Compound & Space group & lab value & Theory & Result \\
\hline
K4ZnAs2 & R-3m & - & DFT-r2SCAN & formation energy per atom -0.59 eV atom⁻¹ \\
LaP & P63/mmc & LaP (Fm-3m): density 5.22 g/cm³, cohesive energy 1050 kJ/mol (heats of formation) & DFT-r2SCAN & density 4.92 g/cm3; cohesive energy (E$_{coh}$) 5.26 eV atom⁻¹ \\